According to r²SCAN on HSE06 geometries, the C-Ca pair (C_O–Ca_Hf) in monoclinic HfO2 (charge 0, spin 1, on the O site with 3 Hf at a mean 2.08 Å, about C1 symmetry, nucleus: Ca with 6 O at 2.16 to 2.36 Å and 1 C at 2.42 Å, part of the defect, 2.42 Å from the atom with the most spin) has a ⁴³Ca quadrupolar coupling constant CQ of -2.90 MHz and a spin density integrated over the atom's Voronoi cell of 0.040 electrons.